Calculated properties

He migration by the interstitial mechanism in Al in Fm-3m (at the highest saddle for diffusion in three dimensions, He next to 4 Al) was studied in DFT-r2SCAN, where its shortest He-Al interatomic distance equals 2.04 angstrom, its distance between the He atom and the closest Al site of the perfect lattice equals 1.63 angstrom and its He jump distance equals 1.73 angstrom.